First-principles data

We ran r2SCAN+U on ZnV3O8 (space group Cm) and found that its magnetic moment per atom is 0.08 μB per atom.
When CaScSn$_{2}$ (space group Amm2) is calculated with DFT-r2SCAN, the ⟨ε$_{2}$^inter⟩ (800–2500 nm) is 17.